Computed values

* monoclinic Ga$_{2}$O$_{3}$, Mg$_\text{Ga}$–Mg$_\text{Ga}$ pair, charge 0, spin 1, on the Ga site with 4 O at a mean 1.84 Å and the Ga site with 6 O at a mean 2.00 Å, about C1 symmetry, nucleus: Ga with 4 O at 1.82 to 1.88 Å, 1.88 Å from the atom with the most spin: DFT-HSE06 (remark: the isotropic part lacks core polarization) ⁶⁹Ga isotropic hyperfine coupling -38.3 MHz, Ga-69 dipolar hyperfine constant A$_{dip}$ (A∥ = A$_{iso}$ + 2A_dip) -0.57 MHz
* a single Sn adatom on monolayer 1T-PtS2: r2SCAN+rVV10 (remark: this method missed its lab check on barriers; may depend on the cell and k-mesh) adatom migration barrier for hopping in the most favorable direction 0.108 eV
* borosilicate glass with four B to 15 Si (modelled as Si30B8O72), reaction Si-O + H2 → Si-H + H-O of one molecule with one Si-O bond, at one 1.63 Å bond picked as typical, with the attacked Si bonded to 4 O, and the leaving O to 2 Si at an angle of 126° to the bond, with the molecule beside it, before it reacts: r2SCAN+rVV10 (remark: the glass is a bond-switching model) q$_{Bader}$(attacked Si) 3.26 e, atoms-in-molecules (AIM) net charge of the leaving oxygen -1.63 e, Bader charge on the attacking H atom of the molecule 0.00 e, partial charge (Bader) on the transferred H 0.00 e
* aqueous cleavage of the Ge-Si bond of Ge(OH)-Si at a corner of a ten-atom cage cut from silicon and capped with H, as on a (111) face, with Si elsewhere (a cluster model of SiGe) by HF, 3 additional explicit water molecules, 1 M etchant, direct pathway without adduct formation: r2SCAN-D4/SMD//B3LYP-D4 (remark: this method missed its lab check) free energy of the pre-reaction complex with respect to the isolated reactants at 25 °C 14.9 kJ mol⁻¹, Gibbs energy of activation Δ‡G with respect to the separate reactants (Ge-F forms as Ge-Si breaks, transfer of 4 H, T = 25 °C) 146.7 kJ mol⁻¹, ΔG of the product complex vs. separated reactants (25 °C) 16.9 kJ mol⁻¹
* aqueous cleavage of the Si-N bond of Si(SiH3)2(NH2)-NHSiH3 (a cluster model of silicon-rich nitride) by water (helped by H3PO4), extra explicit waters: 3, etchant: 1 M, mechanism: associative: r2SCAN-D4/SMD//B3LYP-D4 (remark: this method missed its lab check) free energy of the pre-reaction complex with respect to the isolated reactants at 25 °C -2.7 kJ mol⁻¹, free-energy difference at 25 °C (first intermediate, an adduct, minus separated reactants) -9.5 kJ mol⁻¹, G$_{rel}$ of the 2nd TS (H transfer, 25 °C, reference: reactants at infinite separation) -4.2 kJ mol⁻¹, ΔG of the second intermediate vs. separated reactants (adduct, 25 °C) -26.6 kJ mol⁻¹, ΔG(TS3, Si–O formation) vs. separated reactants at 25 °C 9.6 kJ mol⁻¹, relative free energy ΔG of the adduct INT3 at 25 °C with the separated reactants as reference 1.4 kJ mol⁻¹
* In atom inserted into amorphous LaAlO$_{3}$, charge state q = +2, electron chemical potential at midgap, average over the cells' most stable sites: PBEsol on r2SCAN geometries (remark: not checked against measurements; a learned potential made the glass) E$_{sol}$ vs. bulk In 1.51 eV, solution energy referenced to the isolated In atom -1.21 eV
* W [Im-3m], solute Sn on the (110) surface, unreconstructed, with the step along [1-11], on the vicinal (5 4 -1) surface with terraces 11.6 Å wide, one Sn per 8.2 Å of step, relative to Sn in place of a top-layer W atom in the terrace's middle: DFT-PBEsol (remark: not checked against measurements; the guest largely left this site as it relaxed) site energy of the solute embedded in the lower terrace in place of a top-layer tungsten atom at the step foot 1.46 eV
* H-terminated Si(111) (one H per surface Si atom), etch step (*Si)GeF3 → *SiF + GeF2(g) (GeF2 leaving), cell area 1.15 nm²: rev-vdW-DF2//r2SCAN+rVV10 (remark: r2SCAN+rVV10 missed its lab check on desorption) reaction energy E$_{rxn}$ with the separated products as the final state 0.16 eV
* cubic Sc$_{2}$O$_{3}$, N$_\text{O}$, net spin moment: 0 μB for charge +1, 1 μB for charge 0: HISS (remark: a lower electronic state was found; such values missed their lab check) E$_{abs}$ for hole photoemission to the valence band from q = +1 (vertical) 6.60 eV
* P21/c Hf$_{0.5}$Zr$_{0.5}$O$_{2}$ with 18.8% of the cations replaced by Ho, charge-balanced by O vacancies at 4.69% site concentration, cell and ions relaxed to zero stress, single Hf$_{13}$Zr$_{13}$Ho$_{6}$O$_{61}$ SQS cell: r2SCAN+rVV10 (remark: not checked against measurements; the polar phase is strongly distorted; a more distorted form of the stress-free polar phase is lower) E − E_Pca2_1 -5.5 meV per formula unit
* α-cristobalite SiO2(101) with 4.9 single silanols per nm², Al atom (in C4H10AlO3; bonded to 2 C, and to 2 O of the surface) of the adsorbed product of the step O-AlEt2* + O3 → O-AlEt(CH2CH2-OOOH)* (earlier: AlEt3 monomer binds at O-H and loses Et as C2H6), coverage 0.61 per nm²: r2SCAN on r2SCAN+rVV10 geometries (remark: the product may have lower forms) Bader charge on Al in the ground state 2.37 e, Al Bader charge (core-hole state, incl. hole charge) 2.55 e, screening electrons gained by the adsorbate with the core hole (Bader count, which overstates charge transfer) 0.23
* As at the Σ7 (321)[-111] symmetric tilt grain boundary in bcc Mo, substituting for Mo 2.0 Å from the boundary plane, one solute atom per 0.93 nm²: DFT-r2SCAN (remark: this method missed its lab check) dopant or impurity segregation energy, bulk Mo substitutional site as zero (negative if trapped) -0.47 eV